Simulation summary

Calculations on a N dopant on a P site in InSiP3 (space group Pnma) (growth environment most conducive to this defect, lattice site 4c (0.13, 0.25, 0.1)) with r²SCAN with HSE06 band edges yield an E_form (EF at midgap) of 1.90 eV.
With r²SCAN+U, we obtain for the Zn2MnTa2O8(110) surface (space group C2/c) (outermost layer Zn (out of ZnO), subsurface O, O (out of ZnO) and Mn, from the bulk band edges) an ionization energy of 5.70 eV.